First-principles data

compound, space group, method, enthalpy of mixing ΔH_mix from the R3m end members Cs3PS3 and Cs3PSe3 [meV/atom]
monoclinic Cs3PSe2S, Cm, GGA-PBEsol, 1.209